Within r2SCAN+U, LiMn2AsO6 (space group R3) is found to have a density of 4.76 g/cm³ and an energy above competing phases of 19 meV/atom.
PtZr<sub>2</sub> (space group Fd-3m, #227) was studied in r2SCAN meta-GGA, where its density equals 10.04 g/cm³, its energy above competing phases equals 36 meV/atom, its cohesive energy equals 6.48 eV/atom and its states at Fermi level equals 0.63 per eV per atom.
Mo4B2C3 (space group P63/mmc) was studied in r2SCAN meta-GGA, where its density equals 8.09 g/cm³, its energy above competing phases equals 83 meV/atom, its cohesive energy equals 6.64 eV/atom and its states at Fermi level equals 0.18 per eV per atom.
Mn<sub>5</sub>Rb<sub>2</sub>Te<sub>6</sub> (space group Cm, #8) was studied in DFT (PBE), where its density equals 4.54 g/cm³, its energy above competing phases equals 27 meV/atom and its cohesive energy equals 3.17 eV/atom.
Within DFT (PBE), Tl<sub>2</sub>O (space group Fm-3m, #225) is found to have a density of 9.77 g/cm³, an energy above competing phases of 325 meV/atom, a cohesive energy of 2.62 eV/atom and a states at Fermi level of 0.16 per eV per atom. As measured, Tl2O (R-3m) has a cohesive energy of 2.69 eV per atom (heats of formation). As measured, Tl2O (rhombohedral, R-3m) has a density of 10.36 g/cm³.
MnNa<sub>2</sub>OF<sub>4</sub> (space group P4/m, #83) was studied in r2SCAN+U, where its density equals 3.03 g/cm³ and its energy above competing phases equals 82 meV/atom.
Within r2SCAN meta-GGA, Ca2Pd3Be (space group R-3m) is found to have a density of 6.46 g/cm³, an energy above competing phases of 1 meV/atom, a cohesive energy of 4.01 eV/atom and a states at Fermi level of 0.30 per eV per atom.
Within r2SCAN meta-GGA, Pt<sub>4</sub>B<sub>3</sub> (space group C2/m, #12) is found to have a density of 16.20 g/cm³, an energy above competing phases of 124 meV/atom, a cohesive energy of 6.02 eV/atom and a states at Fermi level of 0.33 per eV per atom.
Within r2SCAN+rVV10, Y3CBr3 (space group R-3) is found to have a density of 4.80 g/cm³, an energy above competing phases of 36 meV/atom, a cohesive energy of 5.12 eV/atom and a states at Fermi level of 0.34 per eV per atom.
CuEuTeF (space group P4/nmm, #129) was studied in r2SCAN meta-GGA, where its density equals 7.44 g/cm³ and its cohesive energy equals 4.36 eV/atom.
Within r2SCAN+rVV10, GeOF2 (space group Cmc21) is found to have a density of 4.92 g/cm³, an energy above competing phases of 42 meV/atom and a cohesive energy of 4.45 eV/atom.
BaRa<sub>2</sub>Cl<sub>6</sub> (space group P-3m1, #164) was studied in r2SCAN+rVV10, where its density equals 4.36 g/cm³, its energy above competing phases equals 17 meV/atom and its cohesive energy equals 4.47 eV/atom.
Fe<sub>2</sub>Mn<sub>2</sub>N (space group P4/mmm, #123) was studied in r2SCAN meta-GGA, where its density equals 6.67 g/cm³, its energy above competing phases equals 106 meV/atom, its cohesive energy equals 4.31 eV/atom and its states at Fermi level equals 0.41 per eV per atom.
Within r2SCAN+rVV10, PbMgGe2O6 (space group R-3) is found to have a density of 6.36 g/cm³, an energy above competing phases of 13 meV/atom and a cohesive energy of 5.05 eV/atom.
Al<sub>2</sub>AuAc (space group Cmcm, #63) was studied in r2SCAN meta-GGA, where its density equals 8.37 g/cm³, its energy above competing phases equals 88 meV/atom, its cohesive energy equals 4.16 eV/atom and its states at Fermi level equals 0.31 per eV per atom.
Within r2SCAN meta-GGA, Ba2CrOsO6 (space group P63mc) is found to have a density of 7.57 g/cm³, an energy above competing phases of -38 meV/atom and a cohesive energy of 5.68 eV/atom.
ScBa<sub>3</sub>S<sub>4</sub>Cl (space group I4/mcm, #140) was studied in r2SCAN meta-GGA, where its density equals 4.02 g/cm³, its energy above competing phases equals 26 meV/atom and its cohesive energy equals 5.03 eV/atom.
NiSeO<sub>4</sub> (space group Cmcm, #63) was studied in r2SCAN+U, where its density equals 4.77 g/cm³ and its energy above competing phases equals -94 meV/atom. When NiSeO4 (Cmcm) is measured, the density is 4.808 g/cm³ (NiSO4 type, 298 K, X-ray density, X-ray powder diffraction).
CaSnB<sub>2</sub>O<sub>6</sub> (space group R-3, #148) was studied in DFT (PBE), where its density equals 4.03 g/cm³, its energy above competing phases equals -16 meV/atom and its cohesive energy equals 6.04 eV/atom. In experiments on CaSnB2O6 (R-3), the density is 4.2 g/cm³ (nordenskiöldine).
Within r2SCAN+rVV10, PdPt2Te4 (space group R-3m) is found to have a density of 10.17 g/cm³, an energy above competing phases of 50 meV/atom, a cohesive energy of 4.18 eV/atom and a states at Fermi level of 0.31 per eV per atom.
Within DFT (PBE), VMnBaF<sub>6</sub> (space group F-43m, #216) is found to have a density of 4.11 g/cm³ and a cohesive energy of 4.87 eV/atom.
Within r2SCAN+U+rVV10, Mn<sub>2</sub>Rb<sub>3</sub>Br<sub>7</sub> (space group I4/mmm, #139) is found to have a density of 3.97 g/cm³ and an energy above competing phases of 10 meV/atom.
NaOH (space group I4/m, #87) was studied in DFT (PBE), where its density equals 1.51 g/cm³, its energy above competing phases equals 23 meV/atom and its cohesive energy equals 3.46 eV/atom. In the lab, NaOH (Cmcm) shows a density of 2.03 g/cm³ and a cohesive energy of 999.75 kJ/mol (enthalpy of atomisation at 298.15 K).
Within r2SCAN+U, MnCoF<sub>4</sub> (space group Cm, #8) is found to have a density of 4.23 g/cm³.